Calculated properties

We ran HSE06 on a Si dangling bond (backed by three O) with added F near the interface of SiO2 on Si(001) (model 3) (3.6 Å into the amorphous SiO2 from interface 2) (remark: one site in one model; the site was built around H, so may be tight; a lower structure may be missing; not checked against measurements) and found that its binding energy (positive if bound) relative to interstitial F 5.2 Å into the amorphous SiO2 (Fermi level at the VBM of Si) is 4.44 eV, its binding energy (positive if bound) relative to interstitial F 5.2 Å into the amorphous SiO2 (Fermi level at mid-gap of Si) is 3.96 eV and its binding energy (positive if bound) relative to interstitial F 5.2 Å into the amorphous SiO2 (Fermi level at the CBM of Si) is 3.39 eV.